First-principles data

the (112̄0) rhombohedral YHfN₂ surface (R3̄m) (thickness t = 4.9 Å) was studied in r²SCAN+SOC, where its density of states within about 0.2 eV of the Fermi energy equals 0.512 states/eV per atom. Within HSE06, trigonal Hf₃NbAl₂C₂ (P3m1) is found to have a density of states within about 0.2 eV of the Fermi energy of 0.238 states/eV per atom. the (100) tetragonal ScNb₂Si₂ surface (P4/mbm) (thickness t = 6.9 Å) was studied in r²SCAN+D3(BJ)-ATM, where its density of states within about 0.2 eV of the Fermi energy equals 0.872 states/eV per atom. Within HSE06, the (100) tetragonal AuAg₈ surface (I4/mmm) (thickness t = 17.2 Å) is found to have a density of states within about 0.2 eV of the Fermi energy of 0.283 states/eV per atom.